According to DD-RSH-CAM with spin-orbit coupling, BrIMg [P-3m1] has a calculated smallest vertical gap relative to the band gap E_g, both from DD-RSH-CAM of 0.00 eV.
According to DD-RSH-CAM with spin-orbit coupling, CdSSeZn [R3m] has a calculated smallest vertical gap relative to the band gap E_g, both from DD-RSH-CAM of 0.00 eV.